crystal	case	method	remark	result
0°-aligned SnS₂-on-ZrS₂ heterobilayer with AbC-BcA stacking order	registry given bottom first, anions in caps, strained to a shared lattice constant a	HSE06 on r2SCAN+rVV10 geometries	not checked against measurements	theoretical band gap Eg 1.92 eV
AlN(10-10), with one NH2 on each top Al and one H on each top N	band of the bend of NH bonded to three Al (the higher in wavenumber of 2 such; 2 modes per cell) at the reacting site before the step N-H* + SiMe3(NMe2) → N-SiMe3* + HNMe2, 0.9 nm² cell	DFT-PBEsol	-	harmonic freq. (intensity-weighted avg.) 983 cm⁻¹
amorphous indium gallium zinc oxide with an atomic ratio of In:Ga:Zn = 1:3:2	In atom (neighbours O at 2.06, 2.07, 2.07, 2.24 and 2.36 Å; nearest metal Ga at 3.05 Å; 3.46 Å from the defect) at an O vacancy (charge +1; the missing O was bonded to 1 In, 1 Ga and 1 Zn; nearest metals Ga at 1.7 Å, Zn at 2.0 Å, In at 2.5 Å, Ga at 3.1 Å and In at 3.5 Å)	HSE06 on r2SCAN geometries	not checked against measurements; a learned potential made the glass; this method's Ga and In couplings were 30 to 70% too small in two measured radicals; the isotropic part lacks core polarization; this form is never the stable one in HSE06	isotropic hyperfine constant A_iso of ¹¹⁵In -21.7 MHz; principal hyperfine parameter Aii of ¹¹⁵In (smallest in magnitude) -19.9 MHz; ¹¹⁵In A-tensor principal value (middle by absolute value) -22.5 MHz; ¹¹⁵In HFCC (largest-magnitude principal component) -22.9 MHz
germanium-I	C_Ge-Fᵢ, lowest-energy structure taken separately for each charge	DD-r2SCAN	-	lowest principal value of the elastic dipole tensor for q = +1, EF = E_VBM (positive = expansive) -8.2 eV; intermediate principal value of the elastic dipole tensor (positive = expansive) for charge state +1, Fermi level at the VBM -7.8 eV; maximum principal elastic dipole, charge +1, EF − E_VBM = 0 (positive for expansion) 2.9 eV
amorphous InGaZnO₄	Zn atom (bonded to 4 O; 2.11 Å from the defect) at an O vacancy (charge +2; the missing O was bonded to 1 In, 1 Ga and 2 Zn; nearest metals Ga at 2.0 Å, Zn at 2.1 Å, Zn at 2.2 Å, In at 2.4 Å and Ga at 3.5 Å)	HSE06 on r2SCAN geometries	such values missed their lab check; a learned potential made the glass	⁶⁷Zn quadrupole coupling constant (C_Q) 24.2 MHz
aqueous conversion of [Mn(HO2)(OH)(H2O)4] (octahedral, sextet, ligand bound by 1 O, protonated at O) to [Mn(HO2)(OH)(H2O)3] (trigonal bipyramidal, sextet, ligand bound by 1 O, protonated at O)	balanced by liquid water; ligand, in any protonation state: peroxide	ωB97M-V/SMD//B3LYP-D4 with no outer waters	not checked against measurements	standard Gibbs energy change (ΔG°, 25 °C) -7.0 kJ/mol
GaN(0001) with co-adsorbed H on surrounding sites	reaction CH3* + H* → CH4(g) (recombinative desorption) at two neighbouring top atoms (Ga-CH3 and Ga-H), 3/4 ML H, 1.05 nm² supercell	transition-state theory on r2SCAN+rVV10	this method missed its lab check on barriers	log₁₀ of the first-order rate constant for barrier crossing at 700 °C, in s⁻¹ 0.1; log₁₀ of the first-order rate constant for barrier crossing at 900 °C, in s⁻¹ 2.3; log₁₀ of the first-order rate constant for barrier crossing at 1100 °C, in s⁻¹ 3.9
a-HfO₂	reaction Hf-O + H2 → Hf-H + H-O of one molecule with one Hf-O bond, at one Hf–O–Hf linkage of 140°, 1.91 Å breaking bond selected for a low-energy final state, target Hf bonded to 6 O, leaving O to 2 Hf	r2SCAN+rVV10	this method missed its lab check on reaction energies; a learned potential made the glass; the search is unsure in glasses with a metal; the attacked bond doesn't fully break	E(product) − E(empty glass) − E(free molecule) 0.14 eV
MoO₂(HCl)NCl_ads → MoO₂NCl_ads + HCl_ads on Mo₂N(001) (β phase, Mo/N surface termination)	-	optB88-vdW//rev-vdW-DF2	this method puts whole depositions too far uphill	reaction energy relative to isolated adsorbed species, without coadsorbate interactions -0.11 eV
CF adsorbed on bare Cu(111)	coverage 1.14 per nm², intact	r2SCAN+rVV10	-	slab deformation energy 0.07 eV; energy cost of distorting the adsorbate from its free geometry to its adsorbed geometry 0.03 eV; interaction energy (E_int) of the distorted fragments, adsorbate and surface -3.63 eV; non-local van der Waals contribution to the adsorption energy -0.16 eV; ΔZPE_ads 0.08 eV; largest harmonic wavenumber of the adsorbed species 1181 cm⁻¹
amorphous porous organosilicate (SiCOH) with a 2:3 molar ratio of methyl groups to silicon (Si₂₇C₁₈O₄₅H₅₄ structural model)	reaction Si-O + HBr → Si-Br + H-O of one molecule with one Si-O bond, in the pre-reaction complex at one 1.64 Å bond selected for its low-energy transition state, attacked Si coordinated to 3 O and 1 C, leaving O to 2 Si at 128° to that bond	r2SCAN+rVV10	the glass is a bond-switching model	atoms-in-molecules (AIM) charge on the Si undergoing attack 3.14 e; net atomic charge of the leaving O from Bader analysis -1.64 e; QTAIM charge of the molecule's Br atom -0.21 e; net Bader charge on the transferring H 0.21 e
gas-phase reaction Li(OEt) → Li(OH) + C2H4	-	PBE0-D3(BJ)	not checked against measurements	enthalpy change of the reaction at 298 K 73.2 kJ/mol; molar reaction entropy Δ_rS_m at 298 K and 1 bar 137 J/(mol K)
gas-phase reaction As(OMe)3 → AsH(OMe)2 + HCHO	-	transition-state theory on r2SCAN-D4//PBE0-D3(BJ)	not checked against measurements	base-10 logarithm of the high-pressure limiting rate constant (in s⁻¹) at 200 °C -9.4; base-10 logarithm of the high-pressure limiting rate constant (in s⁻¹) at 300 °C -5.5; base-10 logarithm of the high-pressure limiting rate constant (in s⁻¹) at 400 °C -2.7
the gas-phase dissociation WCp2H2 → WCp2H + H	-	ωB97M-V//ωB97X-D3(BJ)	not checked against measurements	bond strength (BDE, 0 K) 3.07 eV
the aqueous oxidation of the In-N bond of In(OH)2(H2O)-NH2 (a cluster model of InN) by Br2	3 further explicit waters, etchant at 1 mol/L, multistep oxidation	ωB97M-V/SMD//B3LYP-D4	this method missed its lab check; no saddle was found, so a constrained structure stands in for it; includes the metal's uptake of water; the metal may hold too few waters	first transition-state free energy referenced to the reactants at infinite separation (nitrogen–bromine bond formation, 25 °C) 65.7 kJ/mol
ferroelectric Pca2_1 ZrO₂(001) film sandwiched between Ta-terminated TaN(111) electrodes under short-circuit conditions	d = 8 cation planes, B1-phase TaN strained to be commensurate with the film, one domain, abrupt junctions, P referred to the cubic fluorite parent phase	LDA on r2SCAN+rVV10 geometries	the same calculation in r2SCAN+rVV10 missed its lab check; an electrode reconstructed; includes any change in the interface's bonding	ΔΦB for electrons (P away from electrode − P toward electrode) -0.51 eV